Computed values

Within DD-PBE0 on HSE06 geometries, Hf on In's site next to Zn on In's site in bixbyite In2O3 (Ia-3) (charge +1, spin 1/2, on the In site with 6 O at a mean 2.19 Å and the In site with 6 O at a mean 2.19 Å, about C1 symmetry, nucleus: O with 1 Zn at 2.06 Å and 3 In at 2.24 to 2.34 Å, 2.6 Å from the atom with the most spin) (remark: a lower, rearranged state exists) is found to have an isotropic ¹⁷O hyperfine coupling a of -41.7 MHz, an axial ¹⁷O hyperfine coupling b (A∥ = a + 2b) of -55.5 MHz, a quadrupole coupling eQVzz/h of ¹⁷O of -6.29 MHz and a net spin on the atom (in its Voronoi cell) of 0.347 electrons.
Within PBEsol on HSE06 geometries, the Al(Zr)-La(Zr) complex in monoclinic zirconium(IV) oxide (charge -1, spin 1/2, about C1 symmetry, nucleus: O with 1 Al at 1.88 Å, 1 O at 2.12 Å, 1 Zr at 2.15 Å and 1 La at 2.50 Å, with the most spin) (remark: this charge is never the stable one) is found to have an isotropic ¹⁷O hyperfine coupling a of -45.8 MHz, an axial ¹⁷O hyperfine coupling b (A∥ = a + 2b) of -69.9 MHz, a quadrupole coupling eQVzz/h of ¹⁷O of -6.47 MHz and a net spin on the atom (in its Voronoi cell) of 0.450 electrons.
Ge on Al's site next to interstitial O in α-Al2O3 (R-3c) (charge 0, spin 1/2, about C1 symmetry, nucleus: O with 1 O at 1.85 Å and 3 Al at 1.85 to 2.01 Å, part of the defect and with the most spin) was studied in DD-PBE0 on HSE06 geometries (remark: this charge is never the stable one), where its isotropic ¹⁷O hyperfine coupling a equals -63.3 MHz, its axial ¹⁷O hyperfine coupling b (A∥ = a + 2b) equals -93.4 MHz, its quadrupole coupling eQVzz/h of ¹⁷O equals -6.87 MHz and its net spin on the atom (in its Voronoi cell) equals 0.523 electrons.
The Al(La)-V(O) complex in A-lanthanum sesquioxide (charge -2, spin 1, on the O site with 4 La at a mean 2.39 Å, about C1 symmetry, nucleus: O with 4 La at 2.32 to 2.43 Å, 4.65 Å from the atom with the most spin, mean of 2 alike) was studied in r2SCAN on HSE06 geometries (remark: the ground state is unsure; probably depends on the cell's size; in a test radical the isotropic part was over 25% off the all-electron value), where its isotropic ¹⁷O hyperfine coupling a equals -2.35 MHz and its axial ¹⁷O hyperfine coupling b (A∥ = a + 2b) equals -1.97 MHz.
The Al(Y)-N(O) complex in cubic yttrium sesquioxide (Ia-3, No. 206) (charge +2, spin 1/2, on the Y site with 6 O at a mean 2.28 Å, about C1 symmetry, nucleus: O with 1 N at 1.39 Å and 3 Y at 2.27 to 2.54 Å, 1.39 Å from the atom with the most spin) was studied in PBEsol on HSE06 geometries, where its isotropic ¹⁷O hyperfine coupling a equals -7.23 MHz, its axial ¹⁷O hyperfine coupling b (A∥ = a + 2b) equals -33.2 MHz, its quadrupole coupling eQVzz/h of ¹⁷O equals -10.5 MHz and its net spin on the atom (in its Voronoi cell) equals 0.196 electrons.
The F(O)-Ti(Hf) complex in monoclinic hafnium(IV) oxide (P2₁/c, No. 14) (charge -1, spin 1, on the O site with 3 Hf at a mean 2.08 Å, about C1 symmetry, nucleus: O with 3 Hf at 2.09 to 2.21 Å and 1 Ti at 2.24 Å, 2.24 Å from the atom with the most spin) was studied in PBEsol on HSE06 geometries, where its isotropic ¹⁷O hyperfine coupling a equals 1.64 MHz, its axial ¹⁷O hyperfine coupling b (A∥ = a + 2b) equals -1.55 MHz, its quadrupole coupling eQVzz/h of ¹⁷O equals 0.44 MHz and its net spin on the atom (in its Voronoi cell) equals 0.044 electrons.
The As(Si)-S(O) complex in quartz (silicon(IV) oxide) (P3₂21, No. 154) (charge 0, spin 1/2, about C1 symmetry, nucleus: O with 1 Si at 1.62 Å and 1 As at 1.75 Å, 3.03 Å from the atom with the most spin) was studied in HSE06, where its isotropic ¹⁷O hyperfine coupling a equals -17.6 MHz, its axial ¹⁷O hyperfine coupling b (A∥ = a + 2b) equals -2.37 MHz, its quadrupole coupling eQVzz/h of ¹⁷O equals -7.77 MHz, its field-gradient asymmetry η equals 0.35, its net spin on the atom (in its Voronoi cell) equals 0.010 electrons and its net s spin on the atom (in its PAW sphere) equals 0.002 electrons.
Re(Ti) in rutile titanium(IV) oxide (P4₂/mnm, No. 136) (charge 0, spin 3/2, about D2h symmetry, nucleus: O with 2 Ti at 1.95 Å and 1 Re at 2.00 Å, 2.0 Å from the atom with the most spin, mean of 2 alike) was studied in HSE06, where its isotropic ¹⁷O hyperfine coupling a equals 2.55 MHz, its axial ¹⁷O hyperfine coupling b (A∥ = a + 2b) equals 1.32 MHz, its quadrupole coupling eQVzz/h of ¹⁷O equals -2.85 MHz, its field-gradient asymmetry η equals 0.66, its net spin on the atom (in its Voronoi cell) equals 0.073 electrons and its net s spin on the atom (in its PAW sphere) equals -0.001 electrons.
Within PBEsol on HSE06 geometries, the Mg(Hf)-V(O) complex in ordered Hf₀.₅Zr₀.₅O₂ (Pc, No. 7) (polar orthorhombic phase, Hf and Zr in alternate (001) planes, charge +1, spin 1/2, on the O site with 2 Hf and 1 Zr at a mean 2.11 Å, about C1 symmetry, nucleus: O with 2 Zr at 2.15 to 2.26 Å and 1 Mg at 2.21 Å, with the most spin) (remark: this charge is never the stable one) is found to have an isotropic ¹⁷O hyperfine coupling a of -23.9 MHz, an axial ¹⁷O hyperfine coupling b (A∥ = a + 2b) of -89.7 MHz, a quadrupole coupling eQVzz/h of ¹⁷O of -9.47 MHz and a net spin on the atom (in its Voronoi cell) of 0.606 electrons.
Na on Sr's site next to Sc on Ti's site in tetragonal SrTiO3 (I4/mcm) (charge -1, spin 1/2, about C1 symmetry, nucleus: O with 1 Ti at 1.88 Å, 1 Sc at 2.06 Å, 1 Na at 2.70 Å and 2 Sr at 2.70 to 2.87 Å, 2.53 Å from the atom with the most spin) was studied in DD-PBE0 on HSE06 geometries (remark: this charge is never the stable one; some of the distortion may be the host's own), where its isotropic ¹⁷O hyperfine coupling a equals -19.9 MHz, its axial ¹⁷O hyperfine coupling b (A∥ = a + 2b) equals -24.9 MHz, its quadrupole coupling eQVzz/h of ¹⁷O equals -2.92 MHz and its net spin on the atom (in its Voronoi cell) equals 0.155 electrons.
Within DD-PBE0 on HSE06 geometries, the Al(Si)-Si(Hf) complex in hafnon (hafnium(IV) silicate) (charge 0, spin 1/2, about C1 symmetry, nucleus: O with 1 Si at 1.78 Å and 1 Al at 1.87 Å, with the most spin) (remark: a lower, rearranged state exists) is found to have an isotropic ¹⁷O hyperfine coupling a of -87.4 MHz, an axial ¹⁷O hyperfine coupling b (A∥ = a + 2b) of -85.4 MHz, a quadrupole coupling eQVzz/h of ¹⁷O of 9.94 MHz and a net spin on the atom (in its Voronoi cell) of 0.528 electrons.
Within r2SCAN on HSE06 geometries, the Li(Mg)-Ti(Mg) complex in MgO (magnesium monoxide) (Fm-3m, No. 225) (charge 0, spin 1/2, about Cs symmetry, nucleus: O with 1 Ti at 1.97 Å, 4 Mg at 2.08 to 2.18 Å and 1 Li at 2.24 Å, 1.97 Å from the atom with the most spin) (remark: in a test radical the isotropic part was over 25% off the all-electron value) is found to have an isotropic ¹⁷O hyperfine coupling a of 3.81 MHz and an axial ¹⁷O hyperfine coupling b (A∥ = a + 2b) of -0.27 MHz.